Q: What does r²SCAN+U give for tetragonal FeRhTeO₆ in P4₂nm, #102?
A: The average Bader charge of Fe is 1.99 e, the average Bader charge of Rh is 1.50 e, the average Bader charge of Te is 3.38 e and the average Bader charge of O is -1.15 e.